Simulation summary

Rb2CdCl4 (space group I4/mmm, #139) by r2SCAN+rVV10 => theoretical density 3.27 g/cc, decomposition energy ΔEd (compound minus competing phases) 15 meV/atom, cohesive energy Ec 3.11 eV atom⁻¹
Ba3Sc2O6 (space group R-3c) by DFT-r2SCAN => theoretical density 5.60 g/cc, decomposition energy ΔEd (compound minus competing phases) 10 meV/atom, cohesive energy Ec 6.15 eV atom⁻¹